Calculated properties

Within r²SCAN, titanium replacing aluminum in 2H-AlN (-1 charge state with 2 unpaired e⁻) is found to have a Ti off-centering distance d$_{off}$ of 0.23 angstrom.